First-principles data

Within PBEsol with Hubbard-I f levels, CeHSe [I41md] (remark: probably, if the other bands' is wider than in PBEsol) is found to have a calculated band gap in the Hubbard-I approximation (zero or set by a 4f level) of 2.8 eV.